Computed values

| crystal | symmetry | method | theoretical smallest direct band-gap energy Eg,dir [eV] |
|---|---|---|---|
| In4SnSe2S6 | Cm | HSE06 | 1.13 |
| Lu2Si3O3N4 | P-421m | HSE06 | 4.63 |